Calculated properties

compound & system & method & remark & (0/-2) charge transition level above the VBM of 4H-SiC [eV] \\
\hline
C on Si's site near the interface of nitrided SiO2 on the polar faces of 4H-SiC & 3.9 Å into the 4H-SiC from interface 2, the C face, (000-1), of 4H-SiC against nitrided SiO2, at a site bonded to 4 C & TASK & one site in one model; the same calculation in HSE06 missed its lab check & 2.94 \\